Simulation summary

Ba3C8O16Sr (P1, triclinic) / r²SCAN / E_f: -1.96 eV atom⁻¹
AlBr5Ge (Cc, monoclinic) / r2SCAN+rVV10 / E_f: -0.91 eV atom⁻¹
GaIn2Sr5 (Pbam, orthorhombic) / r²SCAN / E_f: -0.38 eV atom⁻¹
Mg6PdPt2 (P-3m1, trigonal) / r²SCAN / E_f: -0.62 eV atom⁻¹
KLaTe4 (P4/nbm) / r2SCAN+rVV10 / E_f: -1.19 eV atom⁻¹
AgCsTe2 (C2/m, monoclinic) / r2SCAN+rVV10 / E_f: -0.61 eV atom⁻¹
C12H8BrF3N2O3 (P-1) / r2SCAN+rVV10 / E_f: -0.42 eV atom⁻¹
FeRh2Si (I4/mmm, tetragonal) / r²SCAN / E_f: -0.56 eV atom⁻¹
Co4Hf3Mg (R-3m, rhombohedral) / r²SCAN / E_f: -0.30 eV atom⁻¹
Mg6MnSe8 (Fm-3m, cubic) / r²SCAN / E_f: -1.28 eV atom⁻¹
CrO4Ti (P2_1/c, monoclinic) / r2SCAN+U / E_f: -2.64 eV atom⁻¹
In3Te8UY3 (R-3m, rhombohedral) / r2SCAN+rVV10 / E_f: -1.10 eV atom⁻¹
Cl9K3Rh2 (P6_3/mmc, hexagonal) / r2SCAN+rVV10 / E_f: -1.54 eV atom⁻¹
Cu2ZnMnS4 (I-42m) / r²SCAN / E_f: -0.64 eV atom⁻¹
AuIn6Sn2 (P-62m, hexagonal) / r²SCAN / E_f: -0.04 eV atom⁻¹
Ca2O11P3V (P2_1/c, monoclinic) / r2SCAN+U / E_f: -2.92 eV atom⁻¹
CoPdSi4 (R-3m) / r²SCAN / E_f: -0.30 eV atom⁻¹
Cl12MnRb4Sb (P4/mmm, tetragonal) / r2SCAN+U+rVV10 / E_f: -1.64 eV atom⁻¹
TlCeTe2 (R-3m) / r2SCAN+rVV10 / E_f: -1.25 eV atom⁻¹
Nb6VRu5 (Cmmm) / r²SCAN / E_f: -0.27 eV atom⁻¹
AgI3Mg (P-31m, trigonal) / r2SCAN+rVV10 / E_f: -0.81 eV atom⁻¹
AmH8KN4 (C2/c, monoclinic) / r²SCAN / E_f: -0.50 eV atom⁻¹
AuIrLaSn2 (P2_1/m, monoclinic) / r²SCAN / E_f: -0.72 eV atom⁻¹
CeK3La2O6 (C2/m, monoclinic) / r2SCAN+U / E_f: -2.95 eV atom⁻¹